DFT results

G₀W₀@r2SCAN gives orthorhombic HfY₂CaRb₄O₈ in Cmce a calculated fundamental band gap from G₀W₀ of 6.07 eV.
G₀W₀@r2SCAN gives rhombohedral NdBa₂SbO₆ in R3̄ (remark: 4f levels left out) a calculated fundamental band gap from G₀W₀ of 6.33 eV.
G₀W₀@r2SCAN gives orthorhombic CaBa₃O₄ in Amm2 a calculated fundamental band gap from G₀W₀ of 4.37 eV.
G₀W₀@r2SCAN predicts that In2Al2Si11C11O6 in P3m1 has a calculated fundamental band gap from G₀W₀ of 2.96 eV.